First-principles data

HSE06 gives the (010) facet of MgHg$_2$Te$_3$ [Imm2, No. 44] (6.9 Å slab) a valence band maximum below the vacuum level of 5.86 eV.
OFR2 predicts that Au substituting for Ag in MgAg2In [Fm-3m] (1 in 16) (remark: doubtful: it includes the strain energy of another functional's geometry) has an energy of substitution of -0.52 eV.
r²SCAN predicts that a neutral Sc vacancy defect in BaScP [P4/nmm, No. 129] (24 atoms/cell) has an average outward displacement of the defect's nearest neighbors of -0.080 Å and a greatest distance moved by any host atom of 0.333 Å.
LDA predicts that a neutral H interstitial in In$_6$AlAs$_6$Sb [R3m, No. 160] (42 atoms/cell) has a calculated occupied-unoccupied gap of 0.000 eV.